Simulation summary

MACE-MPA-0 (machine-learned potential) run on Au3Ga (space group Immm) (remark: doubtful: it relaxed to a cell whose proportions differ from the given one's by over 8%) finished: volume = 18 Å³/atom
r²SCAN+SOC run on Mo2VSe2Te4 (space group P3m1), +2% biaxial strain in the (0001) plane finished: net moment = 0.1 μB/atom
DFT (LDA) run on tetragonal BaLaPt (space group P4/nmm) (remark: doubtful) finished: density of states within about 0.2 eV of the Fermi level = 0.995 states/eV per atom
LAK run on triclinic BaAg2GeSSe3 (space group P1) finished: mean electron mass = 0.24 m_e
DFT-PBEsol run on monoclinic Ta2NbSe4 (space group Pm), on the lattice of Ta2NbTe4 finished: calculated band gap = 0.0 eV
MACE-MPA-0 (machine-learned potential) run on orthorhombic AgTlMnTe2 (space group F222), at 1 GPa finished: volume = 28 Å³/atom
DFT-r2SCAN run on orthorhombic Ti2W10Al3Cu (space group Fmm2), +3% biaxial strain in the (001) plane finished: lattice constant a = 10.28 Å, lattice constant b = 10.29 Å, lattice constant c = 9.647 Å, density = 13.54 g/cm³, mean distance to the nearest neighbour = 2.558 Å, shortest distance from Cu to its first shell of neighbours = 2.716 Å
DFT-r2SCAN run on Al2Ti2O7 (space group C2/c) finished: volume = 12 Å³/atom
DFT-PBEsol run on chalcopyrite CuAlSe2, +1.5% biaxial strain in the (100) plane finished: mean electron mass = 0.11 m_e
PBEsol+SOC run on full-Heusler TiRu2Al finished: density of states within about 0.2 eV of the Fermi level = 0.914 states/eV per atom, mean Fermi velocity = 3.289 10⁵ m/s
HSE06+D3(BJ) run on monoclinic C6HF5O (space group Cc), -1% uniaxial strain along [100] finished: mean electron mass = 0.64 m_e
DFT (LDA) run on SrYMg4Co2 (space group Amm2), on the lattice of SrYMg4Pt2 finished: calculated band gap = 0.0 eV
SCAN+rVV10 run on La2MnPt3As4 (space group P-4m2), no spin finished: density of states within about 0.4 eV of the Fermi level = 0.462 states/eV per atom, energy relative to the ferromagnetic start = 1271 meV per Mn atom
PBEsol+DMFT run on tetragonal VMn2Ge (space group P4/mmm), +2.4% biaxial strain in the (100) plane finished: largest lasting moment of a d shell in the paramagnet = 0.611 μB, largest instantaneous moment of a d shell = 2.014 μB, mass enhancement of the quasiparticles = 1.718
DFT (LDA) run on tetragonal NaNbO3 (space group P4mm) (remark: doubtful) finished: hole mass (harmonic mean over directions) = 1.564 m_e
Stillinger-Weber (force field) run on trigonal ordered Hg0.125Zn0.875S0.75Se0.25 (space group P3m1) (remark: without LO-TO splitting) finished: top optical phonon = 462 cm-1